## Sc4PtNi2Ga [R-3m]
PBEsol results
DOS within ~0.2 eV of EF: 0.652 states/eV per atom
G_VRH: 45.30 GPa
Young's modulus (Voigt–Reuss–Hill average): 120.5 GPa
C11: 185.8 GPa
C12: 89.27 GPa
C13: 80.17 GPa

## Sr4CaZn [P4/mmm], -1.2% biaxial strain in the (001) plane
PBEsol results
DOS within ~0.2 eV of EF: 1.113 states/eV per atom
elastic strain energy: 0.917 meV per atom
half-trace of the in-plane stress tensor (compression negative): -0.338 GPa

## α-ThSi2-type LaSi2
r2SCAN results
DOS within ~0.2 eV of EF: 0.439 states/eV per atom

## Ca2HfZr3Ir4 [C222]
LDA results
DOS within ~0.2 eV of EF: 0.710 states/eV per atom

## TaRu [P4/nmm]
SCAN+rVV10 results
DOS within ~0.2 eV of EF: 0.740 states/eV per atom
mean Fermi speed: 3.763 10⁵ m/s

## ZrTeSe2 [Pm]
rev-vdW-DF2 results
DOS within ~0.2 eV of EF: 0.221 states/eV per atom

## Pt3CuAl4 [Pmmm]
M06-SX results
DOS within ~0.2 eV of EF: 0.184 states/eV per atom

## La5Ag4Cd [P4/mmm]
LAK results
DOS within ~0.2 eV of EF: 0.968 states/eV per atom

## Sc4RhCo3 [P4/mmm]
LDA results
remark: doubtful: the average over energy may be far from the value at the Fermi level itself, and can even change the other way
DOS within ~0.2 eV of EF: 0.483 states/eV per atom

## NbCu2Al [P4/mmm]
PBEsol results
remark: doubtful
DOS within ~0.2 eV of EF: 0.538 states/eV per atom
mean Fermi speed: 5.412 10⁵ m/s

## In2PbC [P6_3/mmc], in the unit cell of In2SnC
HSE06 results
DOS within ~0.2 eV of EF: 0.206 states/eV per atom

## HfNi3 [Pmmn]
HSE06 results
DOS within ~0.2 eV of EF: 0.283 states/eV per atom
G_VRH: 76.98 GPa
Young's modulus (Voigt–Reuss–Hill average): 203.4 GPa
Hill-averaged Poisson ratio: 0.322
longitudinal wave velocity of the polycrystalline aggregate: 5.028 km/s
transverse wave speed cT in a polycrystalline solid: 2.579 km/s